DFT results

Cu(100) + 3.9 O/nm² (adsorbed on the bare surface), 1.01 nm² cell by r2SCAN+rVV10 (remark: from a provisional projection) => baseline mean ICOHP per surviving Cu–Cu back bond, prior to modification, surface Cu that goes on to bond 1 added O -0.91 eV, average back-bond ICOHP to Cu after surface modification (unbroken bonds, surface Cu with 1 added O) -0.81 eV